crystal	symmetry	case	functional	remark	formation energy [eV]
Ag2MnGeS4	I-4	neutral vacancy on the Mn sublattice, 32-site supercell, all Δμ = 0 relative to the elemental phases	DFT-HSE06	doubtful: it includes the strain energy of another functional's geometry	4.76
GaSI	Pmn21	neutral vacancy on the S sublattice, 36-site supercell, all Δμ = 0 relative to the elemental phases	r2SCAN+D4	-	3.21